SnPtO₄ (#65), (1 0 0) slab, slab thickness = 13.1 Å; rSCAN; EA: 7.04 eV
bismuth diselenide (#12), freestanding sheet, number of layers: 1; rVV10; EA: 4.43 eV
RaCoO₆At (#149), (112̄0) slab, slab thickness = 5.2 Å; SCAN+rVV10; EA: 4.99 eV
lead iodide (#156), freestanding sheet, layer count 4; LDA; EA: 4.24 eV
SrCaSi (#216), (1 1 0) slab, slab thickness = 10.4 Å; HSE12s; EA: 2.59 eV
Hf3S3Se2Te (Cm), sheet, 2 layers; r2SCAN-L (remark: doubtful); EA: 4.83 eV
MgZn₂P₂ (#164), (112̄0) slab, slab thickness = 9.8 Å; WC; EA: 4.02 eV
InGa₃N₃As (#8), (0 1 0) slab, slab thickness = 5.2 Å; r2SCAN+D4; EA: 4.58 eV
CaBiO₂Cl (#11), (0 1 0) slab, slab thickness = 10.2 Å; HSE06; EA: 1.92 eV
Li₂TlAsS₄ (#121), (1 0 0) slab, slab thickness = 13.2 Å; HSE12+SOC; EA: 3.83 eV
LiLuTe₂ (#166), (112̄0) slab, slab thickness = 14.7 Å; PBEsol; EA: 3.84 eV
Zn₂GeTe₄ (#121), (1 0 1) slab, slab thickness = 16.0 Å; HSEsol; EA: 4.15 eV
CaSn2S3 (I4/mmm), (110) surface, 11.4 Å film; r²SCAN; EA: 2.74 eV
Sr₂CaP₄ (#43), (0 1 0) slab, slab thickness = 8.6 Å; TASK; EA: 1.20 eV
MgCuAs (P3m1), (11-20) surface, 4.1 Å film; r2SCAN+D3(BJ)-ATM; EA: 3.84 eV
MgCd₂S₃ (#164), (101̄0) slab, slab thickness = 6.5 Å; PBEsol; EA: 3.98 eV
Al₃AsSb₂ (#186), (101̄0) slab, slab thickness = 11.0 Å; rSCAN; EA: 4.03 eV
CdZn2O3 (I-4m2), (100) surface, 9.9 Å film; r²SCAN; EA: 4.87 eV
Ti₂Pt₃S₅Se₅ (#8), freestanding sheet, layer count 2; rVV10 (remark: doubtful); EA: 5.64 eV
YAgS₂ (#5), (1 0 0) slab, slab thickness = 13.3 Å; LDA; EA: 4.53 eV
Ba₂MgB₂S₆ (#12), (1 0 0) slab, slab thickness = 14.9 Å; r²SCAN; EA: 2.43 eV
BiIn₂GaS₆ (#11), (0 1 0) slab, slab thickness = 5.7 Å; HSE06; EA: 4.11 eV
BeHgZn2S4 (R3m), (11-20) surface, 9.4 Å film; HSE06; EA: 3.67 eV
CsRb2MgBr5 (Immm), (100) surface, 5.2 Å film; HISS; EA: 1.34 eV
Sr₂HgGe (#225), (1 1 0) slab, slab thickness = 10.9 Å; AM05; EA: 1.85 eV
Li₂SrSnSe₄ (#121), (1 0 0) slab, slab thickness = 7.0 Å; PBEsol+D3(BJ); EA: 3.85 eV
Al4NP3 (R3m), (11-20) surface, 7.4 Å film; optB88-vdW; EA: 4.10 eV
InSe₂, freestanding sheet; r²SCAN; EA: 4.94 eV
digallium pentatelluride (#87), (1 0 1) slab, slab thickness = 20.6 Å; HSE06; EA: 4.04 eV
BaSr2CrF8 (P-1), (110) surface, 3.5 Å film; HSE06; EA: 1.60 eV
Mg₂Zn₃S₂Te₃ (#160), (112̄0) slab, slab thickness = 4.2 Å; r²SCAN; EA: 2.92 eV
Ba₂AuO₂I (#166), (112̄0) slab, slab thickness = 10.8 Å; r²SCAN; EA: 1.70 eV